Calculated properties

the fcc Rh(111) / about 10 Å of melt-quenched TiN / fcc Rh(111) junction, the lowest in energy of 3 small samples, listed from the bottom up, close-packed rows parallel, the two leads twinned by LAK + Landauer transport (remark: the same calculation in r2SCAN missed its lab check on sharp joins of pure metals; a learned potential made the glass; the film is partly ordered) => specific resistance 5.59 fΩ m², mean electron reflection probability 92.6 %, Landauer conductance per area 0.1656 ×10¹⁵ S/m²
the fcc Ir(111) / about 10 Å of melt-quenched Ta2N / fcc Ir(111) junction, the lowest in energy of 3 small samples, listed from the bottom up, close-packed rows parallel, the two leads twinned by PBEsol + Landauer transport (remark: the same calculation in r2SCAN missed its lab check on sharp joins of pure metals; a learned potential made the glass) => specific resistance 3.22 fΩ m², mean electron reflection probability 86.1 %, Landauer conductance per area 0.2676 ×10¹⁵ S/m²
Σ7 (321)[-111] symmetric tilt grain boundary in fcc Ag by LAK + Landauer transport (remark: the same calculation in r2SCAN missed its lab check) => specific resistance 0.165 fΩ m², mean electron reflection probability 12.8 %, Landauer conductance per area 0.7723 ×10¹⁵ S/m²
fcc Cu(001) junction with an O areal density of 3.5 × 10¹⁸ m⁻² between the two Cu leads, lower layer first, close-packed rows parallel by PBEsol + Landauer transport (remark: the same calculation in r2SCAN missed its lab check on sharp joins of pure metals; an idealized interface) => specific resistance 0.482 fΩ m², mean electron reflection probability 34.9 %, Landauer conductance per area 0.7246 ×10¹⁵ S/m²
(214) twin boundary in C11b MoSi2 by PBEsol + Landauer transport (remark: the same calculation in r2SCAN missed its lab check on pure metals' clean boundaries; sensitive to the cell, as the crystal has few channels) => specific resistance 9.93 fΩ m², mean electron reflection probability 59.7 %, Landauer conductance per area 0.06016 ×10¹⁵ S/m²
CsCl-type RuAl(110) with 7.9 Si/nm² at its interface with another CsCl-type RuAl(110), lower layer first, close-packed rows parallel by r2SCAN + Landauer transport (remark: this method missed its lab check on sharp joins of pure metals; an idealized interface; it has moments that may be an artifact) => specific resistance 1.66 fΩ m², mean electron reflection probability 69.3 %, Landauer conductance per area 0.4167 ×10¹⁵ S/m²
Ir2Si-terminated MnP-type IrSi(101) / 7 atomic planes of Ta-terminated rock-salt TaN(111) / Ir2Si-terminated MnP-type IrSi(101) junction, bottom-to-top order, 4:12:4 commensurate interface supercell (surface cells per layer), max. strain 3.1%, layer-to-layer twist of close-packed rows 13°, then 13°, top and bottom electrodes aligned by PBEsol + Landauer transport (remark: the same calculation in r2SCAN missed its lab check on sharp joins of pure metals; an idealized interface; a layer is distorted or partly rebuilt; a lower structure may exist) => specific resistance 7.68 fΩ m², mean electron reflection probability 63.7 %, Landauer conductance per area 0.08292 ×10¹⁵ S/m²
Σ29 (423)[11-2] symmetric tilt grain boundary in CsCl-type IrAl by PBEsol + Landauer transport (remark: the same calculation in r2SCAN missed its lab check on pure metals' clean boundaries; may not be converged) => specific resistance 8.08 fΩ m², mean electron reflection probability 72.5 %, Landauer conductance per area 0.08973 ×10¹⁵ S/m²
7 C atoms per nm² between two hcp Ru(0001) crystals, lower layer first, close-packed rows parallel by r2SCAN + Landauer transport (remark: this method missed its lab check on sharp joins of pure metals; an idealized interface) => specific resistance 0.510 fΩ m², mean electron reflection probability 46.4 %, Landauer conductance per area 0.9098 ×10¹⁵ S/m²
the B20 CoSi(001) / 15.6 O atoms per nm² / B20 CoSi(001) junction, listed from the bottom up, close-packed rows parallel by PBEsol + Landauer transport (remark: the same calculation in r2SCAN missed its lab check on sharp joins of pure metals; an idealized interface; sensitive to the cell, as the crystal has few channels; may not be converged; its magnetic state is unsure; a lower structure may exist) => specific resistance 108 fΩ m², mean electron reflection probability 89.0 %, Landauer conductance per area 0.008222 ×10¹⁵ S/m²
CsCl-type IrAl(110) / about 10 Å of melt-quenched TiN / CsCl-type IrAl(110) junction, lowest total energy among 3 small samples, stack order bottom → top, close-packed rows aligned parallel by PBEsol + Landauer transport (remark: the same calculation in r2SCAN missed its lab check on sharp joins of pure metals; a learned potential made the glass) => specific resistance 14.1 fΩ m², mean electron reflection probability 82.0 %, Landauer conductance per area 0.05828 ×10¹⁵ S/m²
Σ13 (431)[-111] symmetric tilt grain boundary in fluorite NiSi2 by r2SCAN + Landauer transport (remark: this method missed its lab check on pure metals' clean boundaries) => specific resistance 3.80 fΩ m², mean electron reflection probability 67.6 %, Landauer conductance per area 0.1780 ×10¹⁵ S/m²
Σ29 (423)[11-2] symmetric tilt grain boundary in bcc Mo by r2SCAN + Landauer transport (remark: this method missed its lab check; may not be converged) => specific resistance 0.837 fΩ m², mean electron reflection probability 50.1 %, Landauer conductance per area 0.5978 ×10¹⁵ S/m²
Si-terminated fluorite CoSi2(111) / one sheet of graphene / Si-terminated fluorite CoSi2(111) junction, listed from the bottom up, matched at 3:7:3 surface cells, each crystal's close-packed rows turned from the last one's by 11° then 11°, the two leads aligned, taking the sheet's zigzag rows by PBEsol + Landauer transport (remark: the same calculation in r2SCAN missed its lab check on sharp joins of pure metals; an idealized interface) => specific resistance 22.9 fΩ m², mean electron reflection probability 95.0 %, Landauer conductance per area 0.04153 ×10¹⁵ S/m²
Σ9 (114)[1-10] symmetric tilt grain boundary in CsCl-type NiAl by PBEsol + Landauer transport (remark: the same calculation in r2SCAN missed its lab check on pure metals' clean boundaries) => specific resistance 0.503 fΩ m², mean electron reflection probability 33.6 %, Landauer conductance per area 0.6684 ×10¹⁵ S/m²
fcc-Rh(111)/Os2Al3-structured Ru2Al3(110) heterointerface, stack given from the bottom upwards, 15:3 matched surface cells, coherency strain up to 1.5%, azimuthal misorientation 25° between successive crystals' close-packed rows by PBEsol + Landauer transport (remark: the same calculation in r2SCAN missed its lab check on sharp joins of pure metals; an idealized interface) => specific resistance 1.84 fΩ m², mean electron reflection probability (incident from the lower Rh) 85.0 %, mean electron reflection probability (incident from the upper Ru2Al3) 36.7 %, Landauer conductance per area 0.3306 ×10¹⁵ S/m²